DFT results

MoCl5/Mo(111) / optB88-vdW//rev-vdW-DF2 (remark: the same calculation in rev-vdW-DF2 missed its lab check on binding energies; some starts fell apart, so it may be short-lived) / G_ads (harmonic), 10 Pa, 200 °C -5.40 eV / G_ads (harmonic), 10 Pa, 300 °C -5.11 eV / G_ads (harmonic), 10 Pa, 400 °C -4.82 eV